Crystal  Case  Method  Remark  Activation energy barrier (E$_a$) [eV]  Energy barrier of the reverse surface reaction, from adsorbed products [eV]
OH-covered a-SiO$_2$ with 4.1 OH nm⁻²  reaction O-H* + O-SiH2Me* → (O)2SiHMe* + H2 (later ligand exchange; following O-H* + SiH3Me → O-SiH2Me* + H2; the grafted Si is bonded to one O of the surface), surface cell area 1.45 nm²  RPBE//r2SCAN+rVV10  r2SCAN+rVV10 missed its lab check on barriers; one patch of a glass that a learned potential made  1.45  2.08